{"compound": "AlNi3", "space_group": "Pm-3m", "system": "Br trapped at a vacancy of Al, Br coordinated by 12 Ni", "method": "r²SCAN+rVV10 on rescaled r²SCAN geometries", "remark": "not checked against measurements; run without spin, though r2SCAN would give the crystal moments; the small cell strains the interstitial, raising its energy", "interstitial Br–vacancy binding energy without zero-point correction (positive = attractive) [eV]": 5.53, "vacancy trap binding energy for the bromine interstitial (attraction positive, r2SCAN ZPVE included) [eV]": 5.56}